DFT results

r2SCAN+rVV10 predicts that Y₂Se₂S (Immm, no. 71) has a cv at 298 K of 0.321 J/(g K).

HSE06 + SOC gives holes in C₆H₆AgClN₄O₄ (P1̄, no. 2) a thermoelectric power (TEP) at 600 K with doping of 1e+18 per cubic centimetre of 760 μV/K, a thermoelectric power (TEP) at 600 K with doping of 1e+19 per cubic centimetre of 561 μV/K, a thermoelectric power (TEP) at 600 K with doping of 1e+20 per cubic centimetre of 363 μV/K and a thermoelectric power (TEP) at 600 K with doping of 1e+21 per cubic centimetre of 163 μV/K.

r2SCAN predicts that ZrSnTe (P4/nmm) has an average phonon frequency of the Zr atoms of 151 1/cm, an average phonon frequency of the Sn atoms of 134 1/cm and an average phonon frequency of the Te atoms of 116 1/cm.

HSE06 gives kieserite-type CoSeO₄·H₂O an optical permittivity ε_opt of 2.92, an index of refraction (n) of 1.71, a birefringence magnitude of 0.098, a reflectance R (hν < Eg) of 0.068 and an electronic polarizability αe of 8.96 Å³ per formula unit.